Computed values

At the r2SCAN+rVV10 level, EuRb2Cl5 in Pnma shows a number of electrons in occupied 4p states per Rb atom of 6.0, an occupied Rb 4p band center relative to the valence band maximum of -8.24 eV, a number of electrons in occupied 5d states per Eu atom of 1.7, a number of electrons in occupied 4f states per Eu atom of 6.3, an occupied Eu 4f band center relative to the valence band maximum of -0.98 eV and a number of electrons in occupied 3p states per Cl atom of 5.5.
According to DFT (r2SCAN), LaAgIn2 in Cmcm has a number of electrons in occupied 5s states per In atom of 1.1, a band center ε_5s − EF of occupied In states of -5.71 eV, a number of electrons in occupied 5p states per In atom of 2.3 and a band center ε_5p − EF of occupied In states of -2.32 eV.
At the DFT (r2SCAN) level, Ir3RhK4S8 in R-3m shows a number of electrons in occupied 3p states per K atom of 6.0, an occupied K 3p band center relative to the valence band maximum of -14.49 eV, a number of electrons in occupied 4d states per Rh atom of 7.9, an occupied Rh 4d band center relative to the valence band maximum of -2.52 eV, a number of electrons in occupied 5d states per Ir atom of 7.6 and an occupied Ir 5d band center relative to the valence band maximum of -2.59 eV.
According to DFT (r2SCAN), RhNdSi2 in Cmcm has a number of electrons in occupied 5d states per Nd atom of 2.3, a band center ε_5d − EF of occupied Nd states of -2.49 eV, a number of electrons in occupied 4d states per Rh atom of 8.4, a band center ε_4d − EF of occupied Rh states of -3.15 eV, a number of electrons in occupied 3p states per Si atom of 2.7 and a band center ε_3p − EF of occupied Si states of -3.32 eV.
According to DFT (r2SCAN), Nb3Ba2CsO10 in P4/mmm has a number of electrons in occupied 2p states per O atom of 5.0 and an occupied O 2p band center relative to the valence band maximum of -2.07 eV.
At the DFT (r2SCAN) level, Sn2Ga3CoSc3 in P-62m shows a number of electrons in occupied 3d states per Sc atom of 1.9, a band center ε_3d − EF of occupied Sc states of -2.16 eV, a number of electrons in occupied 3d states per Co atom of 7.9, a band center ε_3d − EF of occupied Co states of -1.98 eV, a number of electrons in occupied 4s states per Ga atom of 1.1 and a band center ε_4s − EF of occupied Ga states of -7.13 eV.
According to r2SCAN+rVV10, Cs2SnO12H6 (caesium hexahydroperoxostannate) in P-3 has a number of electrons in occupied 2p states per O atom of 4.5, an occupied O 2p band center relative to the valence band maximum of -3.68 eV, a number of electrons in occupied 1s states per H atom of 0.3 and an occupied H 1s band center relative to the valence band maximum of -6.85 eV.
According to r2SCAN+U+rVV10, TiOCl in Pmmn has a number of electrons in occupied 3d states per Ti atom of 2.2, an occupied Ti 3d band center relative to the valence band maximum of -3.03 eV, a number of electrons in occupied 2p states per O atom of 5.0, an occupied O 2p band center relative to the valence band maximum of -4.90 eV, a number of electrons in occupied 3p states per Cl atom of 5.4 and an occupied Cl 3p band center relative to the valence band maximum of -3.66 eV.
According to DFT (r2SCAN), La3NiGe2 in Pnma has a number of electrons in occupied 4s states per Ge atom of 1.4, a band center ε_4s − EF of occupied Ge states of -8.05 eV, a number of electrons in occupied 4p states per Ge atom of 3.1 and a band center ε_4p − EF of occupied Ge states of -1.85 eV.
According to r2SCAN+rVV10, SnAgCaTe3 in P2_1/m has a number of electrons in occupied 4d states per Ag atom of 9.9, a band center ε_4d − EF of occupied Ag states of -4.45 eV, a number of electrons in occupied 5s states per Sn atom of 1.7, a band center ε_5s − EF of occupied Sn states of -6.37 eV, a number of electrons in occupied 5p states per Sn atom of 2.0 and a number of electrons in occupied 5s states per Te atom of 1.8.
According to DFT (r2SCAN), Pt9CrMg2 in P4/mmm has a number of electrons in occupied 3d states per Cr atom of 4.9, a band center ε_3d − EF of occupied Cr states of -2.12 eV, a number of electrons in occupied 5d states per Pt atom of 9.0 and a band center ε_5d − EF of occupied Pt states of -3.46 eV.
At the DFT (r2SCAN) level, Cu3Ba3Si2 in R-3m shows a number of electrons in occupied 5p states per Ba atom of 6.0, a band center ε_5p − EF of occupied Ba states of -14.34 eV, a number of electrons in occupied 3d states per Cu atom of 9.8, a band center ε_3d − EF of occupied Cu states of -3.19 eV, a number of electrons in occupied 3p states per Si atom of 4.0 and a band center ε_3p − EF of occupied Si states of -2.35 eV.
According to DFT (r2SCAN), Y3Ca4S8 in C2/m has a number of electrons in occupied 4d states per Y atom of 1.9, a number of electrons in occupied 3p states per S atom of 5.1 and a band center ε_3p − EF of occupied S states of -4.08 eV.
According to r2SCAN+rVV10, Sn2K2RbCl7 in Imm2 has a number of electrons in occupied 4p states per Rb atom of 6.0, an occupied Rb 4p band center relative to the valence band maximum of -10.57 eV, a number of electrons in occupied 3p states per K atom of 6.0, an occupied K 3p band center relative to the valence band maximum of -12.88 eV, a number of electrons in occupied 5s states per Sn atom of 1.9 and an occupied Sn 5s band center relative to the valence band maximum of -5.04 eV.
At the DFT (r2SCAN) level, Bi25O38 in P1 shows a number of electrons in occupied 6s states per Bi atom of 1.7, an occupied Bi 6s band center relative to the valence band maximum of -8.79 eV, a number of electrons in occupied 6p states per Bi atom of 1.4, an occupied Bi 6p band center relative to the valence band maximum of -3.93 eV, a number of electrons in occupied 2p states per O atom of 5.0 and an occupied O 2p band center relative to the valence band maximum of -2.95 eV.
At the r2SCAN+rVV10 level, CaLuCuTe3 in P21/m shows a number of electrons in occupied 5d states per Lu atom of 2.0, a number of electrons in occupied 4f states per Lu atom of 14, an occupied Lu 4f band center relative to the valence band maximum of -5.51 eV, a number of electrons in occupied 3d states per Cu atom of 9.8, an occupied Cu 3d band center relative to the valence band maximum of -2.44 eV and a number of electrons in occupied 5s states per Te atom of 1.8.
At the r2SCAN+rVV10 level, Fr3Sb in P6_3/mmc shows a number of electrons in occupied 5s states per Sb atom of 1.8, a band center ε_5s − EF of occupied Sb states of -7.23 eV, a number of electrons in occupied 5p states per Sb atom of 4.7 and a band center ε_5p − EF of occupied Sb states of -0.46 eV.
According to DFT (r2SCAN), CuPd2Hf3 in P4/mmm has a number of electrons in occupied 5d states per Hf atom of 3.0, a band center ε_5d − EF of occupied Hf states of -2.57 eV, a number of electrons in occupied 4d states per Pd atom of 9.1, a band center ε_4d − EF of occupied Pd states of -4.13 eV, a number of electrons in occupied 3d states per Cu atom of 9.6 and a band center ε_3d − EF of occupied Cu states of -3.49 eV.
According to r2SCAN+rVV10, Sr2Ge2Se5 in P21/c has a number of electrons in occupied 4s states per Ge atom of 1.3, an occupied Ge 4s band center relative to the valence band maximum of -9.02 eV, a number of electrons in occupied 4p states per Ge atom of 2.3, a number of electrons in occupied 4p states per Se atom of 4.8 and an occupied Se 4p band center relative to the valence band maximum of -1.92 eV.
According to DFT (r2SCAN), InScBi2O6 in R3 has a number of electrons in occupied 5s states per In atom of 0.5, an occupied In 5s band center relative to the valence band maximum of -5.13 eV, a number of electrons in occupied 5p states per In atom of 0.7, an occupied In 5p band center relative to the valence band maximum of -3.50 eV, a number of electrons in occupied 2p states per O atom of 5.0 and an occupied O 2p band center relative to the valence band maximum of -2.26 eV.
According to DFT (r2SCAN), LiSi2B in P4_2/nmc has a number of electrons in occupied 3p states per Si atom of 2.8, an occupied Si 3p band center relative to the valence band maximum of -4.08 eV, a number of electrons in occupied 2p states per B atom of 3.0 and an occupied B 2p band center relative to the valence band maximum of -3.89 eV.
At the r2SCAN+rVV10 level, BaSn2O4H2 in P2_1/m shows a number of electrons in occupied 2p states per O atom of 5.1, an occupied O 2p band center relative to the valence band maximum of -3.57 eV, a number of electrons in occupied 1s states per H atom of 0.3 and an occupied H 1s band center relative to the valence band maximum of -6.89 eV.
At the DFT (r2SCAN) level, VNi2S4 in Imma shows a number of electrons in occupied 3d states per Ni atom of 8.6, a band center ε_3d − EF of occupied Ni states of -2.49 eV, a number of electrons in occupied 3d states per V atom of 3.7, a band center ε_3d − EF of occupied V states of -2.30 eV, a number of electrons in occupied 3p states per S atom of 4.6 and a band center ε_3p − EF of occupied S states of -3.95 eV.
At the DFT (r2SCAN) level, Pd2CuAu3 in Cmmm shows a number of electrons in occupied 4d states per Pd atom of 9.4, a band center ε_4d − EF of occupied Pd states of -2.19 eV, a number of electrons in occupied 3d states per Cu atom of 9.8, a band center ε_3d − EF of occupied Cu states of -2.22 eV, a number of electrons in occupied 5d states per Au atom of 9.7 and a band center ε_5d − EF of occupied Au states of -4.28 eV.